| Compound | Case | Theory | Remark | ν_harm [1/cm] |
|---|---|---|---|---|
| bixbyite yttrium oxide | nitrogen-silicon pair (N_O–Si_Y), charge +4, C1 symmetry, local vibrational mode: the 3rd highest of 6 | HSE06 at r2SCAN's lattice | its lab check passed, but had no case like this | 878 |